DFT results

At the transition-state theory on HSE06-D3(BJ)//r2SCAN+rVV10 with a ωB97M-V cluster correction level, the reaction O-Sn(NMe2)2(OH)* + H2O → O-Sn(NMe2)(OH)2* + HNMe2 (co-reactant's ligand exchange; following O-H* + Sn(NMe2)4 → O-Sn(NMe2)3* + HNMe2 and then O-Sn(NMe2)3* + H2O → O-Sn(NMe2)2(OH)* + HNMe2; the grafted Sn is bonded to one O of the surface) on α-cristobalite SiO2(101) with 4.9 single silanols per nm² (1.63 nm² cell) (remark: r2SCAN+rVV10 missed its lab check on barriers; the products lie above the transition state) shows a log10 of the rate constant of crossing the barrier in s⁻¹ (from the adsorbed state, 300 °C) of 8.7 and a log10 of the rate constant of crossing the barrier in s⁻¹ (from the adsorbed state, 400 °C) of 9.2.